{"formula": "monoclinic ReMo8S15", "sg": "Cm", "xc": "r2SCAN+rVV10", "maximum atomic magnetic moment μ_max [μ_B]": 2.23, "saturation magnetization [T]": 0.00, "magnetic energy difference ΔE = E_other − EFM (lowest-energy other order) [meV per magnetic atom]": -37}
{"formula": "rhombohedral CdYKSeS2", "sg": "R3m", "case": "phosphorus atom occupying a sulfur lattice site", "xc": "the study of a defect (r2SCAN+rVV10, against HSE06's band edges, with one trapped carrier's self-interaction removed)", "energy of formation of the defect with the Fermi energy at the gap centre, in the growth limit that favours it [eV]": 0.91}
{"formula": "orthorhombic WTi4C4N (112)", "sg": "Cmcm", "xc": "r²SCAN", "surface energy γ [J/m2]": 3.28}
{"formula": "tetragonal AlFe", "sg": "P4/mmm", "experimental value": "AlFe (Pm-3m): density 5.56 g/cm³", "xc": "r²SCAN", "crystallographic density Dx [g/cc]": 5.44, "atomisation energy per atom [eV per atom]": 4.33, "N(EF) [per eV per atom]": 0.501}
{"formula": "trigonal Pd25Ge9", "sg": "P-3", "xc": "r²SCAN", "shear modulus of elasticity [GPa]": 37, "tensile modulus [GPa]": 102}
{"formula": "rhombohedral Nb4Au2N3", "sg": "R-3m", "xc": "revTPSS", "volume [Å3/atom]": 13.0}
{"formula": "Li2SbAs", "sg": "I-4", "xc": "r²SCAN", "E_form [eV per atom]": -0.45}
{"formula": "orthorhombic NiThGe2 (001)", "sg": "Cmcm", "case": "spin-unpolarized", "xc": "r²SCAN", "workfunction [eV]": 3.88}
{"formula": "LaAs2P3", "sg": "P21/m", "xc": "the study of doping limits (r2SCAN, against HSE06's band edges)", "n-type pinning energy below the CBM [eV]": -0.44, "E_pin(p-type) − E_VBM [eV]": -1.14}
{"formula": "hexagonal Nb2BaO4", "sg": "P63/mmc", "xc": "HSE06", "calculated band gap [eV]": 1.24}
{"formula": "rhombohedral Ga2SeS", "sg": "R3m", "xc": "r²SCAN", "E_form [eV per atom]": -0.72}
{"formula": "cubic AcAs", "sg": "Fm-3m", "xc": "r²SCAN", "shear modulus of elasticity [GPa]": 41, "tensile modulus [GPa]": 101}
{"formula": "hexagonal BaSi2", "sg": "P6/mmm", "case": "face: (0 0 1)", "xc": "r2SCAN+rVV10", "average surface energy of the equilibrium crystal shape [J/m2]": 0.54, "percentage area of the main crystallographic form in the equilibrium habit [%]": 54, "degree of flatness of the equilibrium particle shape": 1, "elongation of the Wulff polyhedron": 1.4, "sphericity of the equilibrium crystal shape": 0.92, "formation energy ΔEf for a 5 nm crystallite [eV per atom]": -0.317}
{"formula": "NaCl-type ErSb", "xc": "r²SCAN", "bulk modulus K [GPa]": 67}
{"formula": "MnAg3In2", "sg": "Pm", "case": "(010) surface, slab: large", "xc": "RPBE", "remark": "relaxed again to a volume 12% larger than its try's", "H adsorption energy (RPBE) [eV]": 0.24, "RPBE adsorption energy of CO [eV]": -0.69, "RPBE ΔΔE_ads (H − CO) [eV]": 0.94}
{"formula": "trigonal Ta2Sc3Au2N4", "sg": "P-3m1", "case": "spin-unpolarized", "xc": "r2SCAN+rVV10", "volume [Å3/atom]": 12.8}